First-principles data

Formula & Space group & Case & Functional & Volume [Å³/atom] \\
\hline
MgZn2O3 & Immm & - & N12 & 9.4 \\
orthorhombic ordered Mg0.2Cd0.8Se0.2Te0.8 & Imm2 & - & LDA & 31.9 \\
rhombohedral PdIn & R-3m & - & MS-B86bl & 17.4 \\
orthorhombic ordered HfPTe0.5Se0.5 & Imm2 & - & PET-OMat-S (machine-learned potential) & 20.2 \\
rhombohedral LaAuO2 & R-3m & +0.5% biaxial strain in the (0001) plane & N12 & 19.1 \\
Ba6ZrSe2S6 & Fm-3m & - & PET-OMAD-S+D3(BJ) (machine-learned potential) & 32.0 \\
orthorhombic Ba2Ag3Ga & Pmm2 & - & HSE12 & 30.1 \\
hexagonal Ti3Ir2Ga3 & P-62m & - & r2SCAN & 15.7 \\